{"formula": "(0001)-oriented β-Si3N4 with 6.0 NH2 and 6.0 NH surface species per nm²", "case": "band of the C-C stretch of CH3 bonded to C (mixed with the rock of CH3 bonded to C; skeletal bend at C bonded to three C and N; the highest in wavenumber of 3 such; 4 modes per cell) at the reacting site after the step N-H* + Mo(NtBu)2(NMe2)2 → N-Mo(NtBu)2(NMe2)* + HNMe2, 1.5 nm² supercell", "xc": "r2SCAN+rVV10", "remark": "such values missed their lab check in r2SCAN+rVV10; the product may have lower forms", "ω_harm (lowest mode of the band) [cm^-1]": 1225, "harmonic wavenumber of the highest mode in the band [cm^-1]": 1232}
{"formula": "bare InP(110) surface", "case": "band of the umbrella of CH3 bonded to Si (3 modes per cell) at the reacting site after the step SiMe3(NMe2) → SiMe3* + NMe2*, 1.5 nm² supercell", "xc": "r2SCAN+rVV10", "remark": "the product may have lower forms", "ω_harm (lowest mode of the band) [cm^-1]": 1232, "harmonic wavenumber of the highest mode in the band [cm^-1]": 1260, "harmonic wavenumber ν̃ probed by a surface-normal electric field [cm^-1]": 1250, "harmonic frequency for in-plane polarization [cm^-1]": 1236}
{"formula": "OH-terminated amorphous InGaZnO4 (6.9 OH nm⁻²)", "case": "band of the bend of OH bonded to Al and In (the lower in wavenumber of 2 such; 2 modes per cell) at the reacting site after the step O-H* + AlMe3 → O-AlMe2* + CH4, 1.2 nm² supercell", "xc": "r2SCAN+rVV10", "remark": "such values missed their lab check in r2SCAN+rVV10; one small patch, and a learned potential made the glass; the product may have lower forms; less sure, as it couples to atoms that were held", "ω_harm (lowest mode of the band) [cm^-1]": 387, "harmonic wavenumber of the highest mode in the band [cm^-1]": 408}
{"formula": "α-cristobalite SiO2(101) with 4.9 single silanols per nm²", "case": "band of the symmetric C-H stretch of CH3 bonded to N (4 modes per cell) at the reacting site after the step Hf-O-H* + SiH(NMe2)3 → Hf-O-SiH(NMe2)2* + HNMe2 (earlier: HfCl4 binds at O-H and loses Cl as HCl, then H2O replaces the grafted group's Cl with OH, releasing HCl (three times)), 1.6 nm² cell", "xc": "r2SCAN+rVV10", "remark": "such values missed their lab check in r2SCAN+rVV10; the product may have lower forms", "ω_harm (lowest mode of the band) [cm^-1]": 2960, "harmonic wavenumber of the highest mode in the band [cm^-1]": 2984}
{"formula": "clean Al(111)", "case": "band of the Al-Cl stretch of Cl bonded to Al and Mo (mixed with the antisymmetric Mo-Cl stretch of Cl bonded to Al and Mo; Al-Mo stretch of Mo bonded to four Al and four Cl; 3 modes per cell) at the reacting site before the step MoCl4* → MoCl3* + Cl* (earlier: MoCl5 dissociates at its bond to Cl), 1.1 nm² supercell", "xc": "r2SCAN+rVV10", "remark": "such values missed their lab check in r2SCAN+rVV10", "ω_harm (lowest mode of the band) [cm^-1]": 324, "harmonic wavenumber of the highest mode in the band [cm^-1]": 334}
{"formula": "bare Ru(0001)", "case": "band of the wag of CH2 bonded to C and three Ru (2 modes per cell) at the reacting site after the step ZnEt* → Zn* + Et* (earlier: ZnEt2 dissociates at its bond to Et), 1.0 nm² cell", "xc": "r2SCAN+rVV10", "remark": "such values missed their lab check in r2SCAN+rVV10; the product may have lower forms", "ω_harm (lowest mode of the band) [cm^-1]": 1376, "harmonic wavenumber of the highest mode in the band [cm^-1]": 1387}
{"formula": "bare Mo(110)", "case": "band of the antisymmetric deformation of CH3 bonded to Mo and Si (mixed with the umbrella of CH3 bonded to Mo and Si; the lower in wavenumber of 2 such; 2 modes per cell) at the reacting site before the step F* + SiMe3* → SiMe3F (earlier: SiMe3F dissociates at its bond to F), 1.1 nm² cell", "xc": "r2SCAN+rVV10", "remark": "such values missed their lab check in r2SCAN+rVV10", "ω_harm (lowest mode of the band) [cm^-1]": 1300, "harmonic wavenumber of the highest mode in the band [cm^-1]": 1312}
{"formula": "bare Rh(111)", "case": "band of the antisymmetric C-H stretch of CH3 bonded to C (the highest in wavenumber of 3 such; 2 modes per cell) at the reacting site after the step ZnEt2 → ZnEt* + Et*, 1.0 nm² cell", "xc": "r2SCAN+rVV10", "remark": "such values missed their lab check in r2SCAN+rVV10; the product may have lower forms", "ω_harm (lowest mode of the band) [cm^-1]": 3035, "harmonic wavenumber of the highest mode in the band [cm^-1]": 3054}